DFT (r2SCAN) gives hexagonal diamond Si (P63/mmc) an E_b (hydrogenic acceptor) of 38.8 meV, an acceptor Bohr radius of 15.8 Å, a shallow-donor binding energy in the hydrogenic effective-mass approximation of 42.0 meV, a hydrogenic donor radius of 13.7 Å and a static relative permittivity ε_r screening a point charge of 11.7. r2SCAN+rVV10 predicts that SiAsTe₃ (R3̄, rhombohedral) has an E_b (hydrogenic acceptor) of 7.0 meV, an acceptor Bohr radius of 25.6 Å and a static relative permittivity ε_r screening a point charge of 39.2.